titanium disilicide (TiSi2) (Cmcm, #63), S_i diffusion, via kick-out of Si by S, along [010], the slowest diffusion direction
functional: r²SCAN + harmonic transition-state theory
remark: not checked against measurements; an unconverged hop may be higher; most of the impurity would be trapped at vacancies, so a measured diffusivity would be lower
log10 of the diffusivity in m²/s (100 °C): -23.8
log10 of the diffusivity in m²/s (400 °C): -16.1
log10 of the diffusivity in m²/s (800 °C): -12.5
activation energy of diffusion (Arrhenius slope at 400 °C): 1.27 eV
log10 of the diffusion prefactor D0 in m²/s (400 °C): -6.6